DFT results

- PaN$_2$ (Fm$\bar{3}$m, no. 225): isotropic Eliashberg theory in PBEsol superconducting T$_c$ within the isotropic approximation to Eliashberg theory 1.0 K
- Li$_2$As (Fm$\bar{3}$m, no. 225): isotropic Eliashberg theory in PBEsol superconducting T$_c$ within the isotropic approximation to Eliashberg theory 5.0 K
- PdIn$_2$Te$_3$ (R$\bar{3}$m, no. 166): isotropic Eliashberg theory in PBEsol superconducting T$_c$ within the isotropic approximation to Eliashberg theory 2.2 K
- Nb$_4$C$_3$S (P3m1, no. 156): isotropic Eliashberg theory in PBEsol superconducting T$_c$ within the isotropic approximation to Eliashberg theory 5.7 K